Calculated properties

Formula & Symmetry & Case & Theory & Remark & Highest phonon wavenumber at q = 0 (without LO–TO splitting) [cm-1] \\
\hline
vanadium ditelluride (VTe$_2$) & P$\bar{3}$m1 & +2.4% shear strain between [1-100] and [0001] & r2SCAN+D3(BJ) & doubtful: the cells may be in different spin or electronic states, so their differences needn't come from the stated change; without LO-TO splitting & 265 \\
RaCd$_2$Bi$_2$ & P$\bar{3}$m1 & - & GGA-PBEsol & without LO-TO splitting & 113 \\
Al$_3$N$_2$As & P3m1 & - & PET-OMAD-S (machine-learned potential) & without LO-TO splitting & 684 \\
lithium hydrogen selenide (LiHSe) & Cc & +1.6% uniaxial strain along [001], other dimensions held & HSE & without LO-TO splitting & 2388 \\
Sr$_2$ZnO$_2$ClBr & I4mm & - & GAM & without LO-TO splitting & 474 \\
ordered Mg$_{0.25}$Hg$_{0.75}$S & P3m1 & +2.25% shear strain between [1-100] and [0001] & MACE-MPA-0 (machine-learned potential) & without LO-TO splitting & 308 \\
BaMgIn2 & Fm-3m & - & GGA-PBEsol & without LO-TO splitting & 138 \\
CuV2O6 & P-1 & +1% uniaxial strain along [001] & GGA-PBEsol & without LO-TO splitting & 946 \\
SnGeTiO$_6$ & P312 & - & MACE-MPA-0+D3(BJ) (machine-learned potential) & without LO-TO splitting & 711 \\
chalcopyrite cadmium tin arsenide & - & -0.5% biaxial strain in the (100) plane & r²SCAN & without LO-TO splitting & 228 \\
LuCuGa & P6$_3$/mmc & - & PET-OMAD-S (machine-learned potential) & without LO-TO splitting & 206 \\
GaAl$_5$N$_6$ & P31m & - & PET-OMAD-S (machine-learned potential) & without LO-TO splitting & 713 \\
Hf2TiTe6 & P-3m1 & -1% biaxial strain in the (0001) plane & r2SCAN+D3(BJ) & without LO-TO splitting & 260 \\
Cs$_2$RbWBr$_6$ & Fm$\bar{3}$m & - & r²SCAN & without LO-TO splitting & 206 \\
MgTi2Sn & P4/mmm & - & GGA-PBEsol & without LO-TO splitting & 300 \\
AsP & P$\bar{3}$m1 & - & HSE06+D3(BJ) & without LO-TO splitting & 437 \\
Li$_2$ScO$_6$I & R$\bar{3}$ & at 8 GPa & r²SCAN & without LO-TO splitting & 819 \\
Zr2TaNbGe2 & Immm & +3% biaxial strain in the (001) plane, other dimensions held & GGA-PBEsol & without LO-TO splitting & 242 \\
NiAs-type vanadium monosulfide & - & - & HSE & without LO-TO splitting & 407 \\
HfZrPtS6 & P3m1 & +2.25% biaxial strain in the (0001) plane, other dimensions held & r2SCAN+D3(BJ) & without LO-TO splitting & 342 \\
MgCu$_2$WO$_6$ & R3 & - & PET-OMat-S (machine-learned potential) & without LO-TO splitting & 766 \\
tungsten trifluoride (WF$_3$) & C2/m & - & rVV10 & without LO-TO splitting & 566 \\
Co$_2$SnGe$_2$ & P$\bar{3}$m1 & - & SevenNet-l3i5 (machine-learned potential) & without LO-TO splitting & 261 \\
ordered GeS$_{0.5}$SeTe$_{0.5}$ & P3m1 & - & rVV10 & without LO-TO splitting & 315 \\
ordered Ti$_2$In$_{0.5}$Al$_{0.5}$ & P$\bar{6}$m2 & - & GGA-PBEsol & without LO-TO splitting & 326 \\
SrLiBi & P63/mmc & - & GGA-PBEsol & without LO-TO splitting & 352 \\
Ag$_2$P$_2$O$_7$ & C2/m & - & HSE & without LO-TO splitting & 1156 \\
MgCd$_2$WO$_6$ & R3 & at 10 GPa & r²SCAN & without LO-TO splitting & 868 \\
RbTlCuAuI$_4$ & C2 & -1% uniaxial strain along [100] & r²SCAN & without LO-TO splitting & 240 \\
Ag$_5$Y & P4/mmm & - & HSE & without LO-TO splitting & 144 \\
ordered In$_{0.5}$Ga$_{0.5}$S$_{0.25}$Te$_{0.75}$ & P3m1 & - & DFT-LDA & without LO-TO splitting & 293 \\
LiSr2AgO4 & P4/mmm & +3% uniaxial strain along [001], other dimensions held & MACE-MPA-0+D3(BJ) (machine-learned potential) & without LO-TO splitting & 548 \\